harmonic transition-state theory on rev-vdW-DF2 gives the formation of adsorbed 1,3-cyclohexadiene and O* from cyclo[CH(O)CH2CH2CHCHCH]* on Ru(0001) (chd: 1,3-cyclohexadiene) (remark: this method missed its lab check on barriers) a base-10 logarithm of the forward reaction rate constant in s⁻¹ at 200 °C of 7.4, a base-10 logarithm of the forward reaction rate constant in s⁻¹ at 300 °C of 8.5, a base-10 logarithm of the forward reaction rate constant in s⁻¹ at 400 °C of 9.3 and a log10 of the reverse rate constant in s⁻¹ at 300 °C, per site at unit coverages of 0.1.
rev-vdW-DF2 predicts that coherently strained Ni on Ir(111) (remark: the same calculation in r2SCAN+rVV10 missed its lab check on wetting; the program warned about an electronic state) has a monolayer binding energy per adatom, relative to atoms in vacuum, for the first ML (> 0 if bound) of 4.85 eV.
ωB97X-D3(BJ) predicts that gaseous NbOF2 (name: difluorooxoniobium) has a zero-point vibrational energy (ZPVE) of 0.181 eV.
ωB97M-V//r2SCAN+rVV10 gives the reaction O-Ga(NMe2)2* + H2O → O-Ga(NMe2)(OH)* + HNMe2 (co-reactant's ligand exchange; following O-H* + Ga(NMe2)3 → O-Ga(NMe2)2* + HNMe2; the grafted Ga is bonded to one O and one OH of the surface) on amorphous InGaZnO4 with 6.9 OH per nm² (1.16 nm² cell) (remark: not checked against measurements; one patch of a glass that a learned potential made) an adsorption energy before reaction, E(adsorbed) − E(separated) of -0.63 eV, a net reaction energy including product desorption, from separated reactants to separated products of -0.36 eV, an E(adsorbed products) − E(separated reactants), before desorption of -0.48 eV and an E_des (product) of 0.12 eV.